amorphous oxide with a metal composition of In:Ga:Zn = 1:1:2, O atom (bonded to 2 In and 1 Zn; 2.99 Å from the defect) at interstitial H (charge -1; as H on metal; nearest metals In at 1.8 Å, In at 2.0 Å, In at 2.9 Å, Zn at 3.0 Å and Zn at 3.0 Å) by LAK on r2SCAN geometries (remark: such values missed their lab check; a learned potential made the glass; usually not the lowest form at this charge; includes a lasting rearrangement of the glass) -> quadrupole coupling C_Q of ¹⁷O 5.04 MHz
H-covered Si0.5Ge0.5(100) surface (2×1, 1 H on each dimer atom), etch step (*Ge)(*Si)Si(OH)2 + H2O(g) → (*Ge)Si(OH)3 + *SiH (H2O breaking the Si-Si back bond; once the site has reacted with 1 H2O), at the Si that starts bonded to O at 1.64, O at 1.65, Si at 2.36 and Ge at 2.41 Å, whose 2.36 Å bond breaks, 1.22 nm² cell by transition-state theory on r2SCAN+rVV10 (remark: this method missed its lab check on barriers; one random arrangement of the alloy) -> log10 of the rate of crossing the barrier in s⁻¹ (from the gas at 1 Torr, per free site, 25 °C) -12.6, log10 of the rate of crossing the barrier in s⁻¹ (from the gas at 1 Torr, per free site, 250 °C) -6.5, log10 of the rate of crossing the barrier in s⁻¹ (from the gas at 1 Torr, per free site, 600 °C) -3.1, log10 of the rate constant of crossing the barrier in s⁻¹ (from the adsorbed state, 25 °C) -9.8, log10 of the rate constant of crossing the barrier in s⁻¹ (from the adsorbed state, 250 °C) -0.5, log10 of the rate constant of crossing the barrier in s⁻¹ (from the adsorbed state, 600 °C) 4.4
monoclinic HfO2, B_{i} center, net spin 1 μB at charge 0 and 0 μB at charge -1 by HSE06 (remark: one charge is never the lowest (negative U); one vibration describes it poorly; such values missed their lab check) -> Huang Rhys factor (charge 0, from the geometry of charge -1) 27, effective phonon energy (charge 0, along the 0/-1 configuration coordinate) 54 meV, Huang Rhys factor (charge -1, from the geometry of charge 0) 34, effective phonon energy (charge -1, along the 0/-1 configuration coordinate) 29 meV
CH3CH(CH3)N_ads → CH3C(CH3)N_ads + H_ads on aluminum-terminated theta-phase CuAl2(001) by rev-vdW-DF2 (remark: not checked against measurements) -> reaction energy (each species adsorbed separately) 0.84 eV
clean ruthenium (0001) surface, reaction HfCp(NMe2)3 → Hf(C5H5)(NMe2)2* + NMe2* (HfCp(NMe2)3 = (cyclopentadienyl)tris(dimethylamido)hafnium) at a full inhibitor layer of trimethoxy(propyl)silane (bound by Si(nPr)(OMe)3 → SiC6H15O3* + ½ H2; 1.9 per nm²), 1.57 nm² cell by r2SCAN+rVV10 (remark: not checked against measurements; a product has no bond to the surface, and might desorb; the inhibitors move aside, over an unknown barrier) -> reaction energy (from the separated reactants to the adsorbed products) 1.26 eV
anatase TiO2 with 1 La for Ti and 1 interstitial H in 8 formula units, lowest arrangement found, stress-free, space group P1, the ideal anatase cell's axes a ≤ b by r2SCAN+rVV10 (remark: not checked against measurements) -> lattice constant a 3.738 Å, lattice constant b 3.750 Å, lattice constant c 10.473 Å, volume per formula unit 36.68 Å³, largest deviation of a cell angle from 90° 2.0 degrees
aqueous conversion of [NiF3(H2O)3] (octahedral, doublet) to [NiF3(H2O)3] (octahedral, quartet) by ωB97M-V/SMD//B3LYP-D4 with no outer waters (remark: not checked against measurements) -> standard Gibbs energy change at 25 °C 27.9 kJ/mol
antipolar orthorhombic (Pbca) ZrO2 doped with 3.12 cat.% Sr, charge-compensated by oxygen vacancies on 1.56% of the O sites, clamped to the polar phase's (001) plane at 0% biaxial strain, in its own lowest orientation, one quasi-random Zr31SrO63 cell by LDA (remark: not checked against measurements) -> shortest edge of the pseudocubic cell 5.021 Å, middle edge of the pseudocubic cell 5.045 Å, longest edge of the pseudocubic cell 5.222 Å